Calculated properties

Crystal  Space group  System  Theory  Remark  Formation energy E$_{f}$ [eV]
AlGaO3  R32  neutral Al vacancy, 40-atom cell, from the pure elements  MACE-MPA-0 (machine-learned potential)  -  11.83
ZrTi4N5  R-3m  neutral B interstitial, 40-atom cell, from the pure elements  PET-OMat-S (machine-learned potential)  -  4.55
cubic perovskite strontium titanium oxide  -  neutral Ti vacancy ($\mathrm{V_{Ti}}$), 40-atom cell, from the pure elements  PBE  doubtful: it includes the strain energy of another functional's geometry  14.64
W$_{2}$MoGe$_{2}$Si$_{4}$  Cm, No. 8  neutral Si vacancy ($\mathrm{V_{Si}}$) (next to 2 Ge, 3 Si and 5 W), 27-atom cell, from the pure elements  r2SCAN+SOC  doubtful: it includes the strain energy of another functional's geometry  2.46
Sn$_{3}$GeSi$_{2}$  P3m1, No. 156  neutral Ge vacancy ($\mathrm{V_{Ge}}$), 24-atom cell, from the pure elements  SevenNet-0 (machine-learned potential)  -  0.87
hcp hafnium  P6$_{3}$/mmc, No. 194  neutral B in an interstitial position ($\mathrm{B_{i}}$), 36-atom cell, from the pure elements  PBE  -  -0.55
W3MoTe8  Pmm2  neutral W vacancy (site 1 of 3), 24-atom cell, from the pure elements  PET-MAD-S 1.6 (machine-learned potential)  doubtful: it includes the strain energy of another functional's geometry  1.98
In2Ga2As3Sb  P1  neutral Sb-on-As antisite (site 2 of 3), 32-atom cell, from the pure elements  PBE  -  0.39
Pt7Au  Fm-3m  neutral Au vacancy, 32-atom cell, Au-rich  PET-OMat-S (machine-learned potential)  -  0.30
MoWSSe$_{3}$  P3m1, No. 156  neutral W vacancy ($\mathrm{V_{W}}$), 24-atom cell, from the pure elements  r2SCAN+rVV10  doubtful: it includes the strain energy of another functional's geometry  4.96
SrCu$_{2}$O$_{3}$  Cmmm, No. 65  neutral Li in an interstitial position ($\mathrm{Li_{i}}$), 36-atom cell, from the pure elements  WC  doubtful: it includes the strain energy of another functional's geometry  -1.71
KAu4Sn2  I4/mcm  neutral K interstitial, 28-atom cell, from the pure elements  PBE  -  0.67
NaLiC2  C2  neutral C vacancy (site 3 of 3), 24-atom cell, from the pure elements  MACE-MPA-0 (machine-learned potential)  -  3.12
ordered Al$_{0.25}$Ga$_{0.75}$N  P3m1, No. 156  neutral N vacancy ($\mathrm{V_{N}}$) (site 3 of 4), 32-atom cell, from the pure elements  PBEsol  -  3.57
InGa$_{2}$As$_{3}$  Cm, No. 8  neutral As vacancy ($\mathrm{V_{As}}$) (next to 2 Ga and 2 In), 30-atom cell, from the pure elements  PET-MAD-S 1.6 (machine-learned potential)  -  2.44
ordered Sn$_{0.4}$Si$_{0.6}$C  Cm, No. 8  neutral antisite Si on the Sn sublattice ($\mathrm{Si_{Sn}}$) (site 1 of 2), 30-atom cell, from the pure elements  PBEsol+D3  doubtful: it includes the strain energy of another functional's geometry  -2.00